Simulation summary

crystal; symmetry; system; method; remark; result
ZrSiO4; I4_1/amd; N–N defect pair (NO–NO), charge +1, spin 1/2, about C1 symmetry, nucleus: O with 1 Si at 1.62 Å and 2 Zr at 2.09 to 2.42 Å, 2.64 Å from the atom with the most spin; PBEsol on HSE06 geometries; a lower, rearranged state exists; "isotropic ¹⁷O hyperfine constant A_iso -0.01 MHz; ¹⁷O dipolar hyperfine coupling T (A∥ = a_iso + 2T) -5.92 MHz; ¹⁷O NQCC -2.78 MHz; spin density integrated over the atom's Voronoi cell 0.037 electrons"
GaN; P6_3mc; copper on the gallium sublattice at a threading screw dislocation with b = [0001], pure screw, b = [0001] along its own line, minimum-energy core found, single defect in a cell 10.4 Å long along the line; r2SCAN; -; "nearest-neighbour distance of Cu in the bulk, charge state -1 1.96 Å; net charge on the copper atom from Löwdin population analysis, for the bulk defect with total charge -1 1.23 e; Hirshfeld-projected atomic moment of copper in the bulk for defect charge -1 0.62 Bohr magnetons"
the aqueous cleavage of the Al-N bond of Al(OH)F(H2O)-NHAl(OH)2(H2O) (a cluster model of AlN) by OH⁻; -; 3 further explicit waters, etchant at 1 mol/L, hydrolysis; PBE0-D3(BJ)/SMD//B3LYP-D4; "this method missed its lab check; includes the metal's uptake of water; the metal may hold too few waters; forms with a further bridge, which can be much lower, were left out"; "complexation free energy at 25 °C (reactant complex minus separated reactants) -57.7 kJ/mol; G(TS) − ΣG(isolated reactants) for Al–N bond cleavage at 25 °C -8.6 kJ/mol; free energy of the product complex with respect to the isolated reactants at 25 °C -88.5 kJ/mol"
hydroxylated α-Al2O3(0001), with 15.3 bridging OH per nm²; -; "band of the Mo-F stretch of F bonded to Mo (the lower in wavenumber of 2 such; one mode per cell) at the reacting site after the step O-H* + MoF6 → O-MoF5* + HF, 1.4 nm² cell"; r2SCAN+rVV10; "the product may have lower forms; less sure, as it couples to atoms that were held"; contrib. of named motion to band 71 %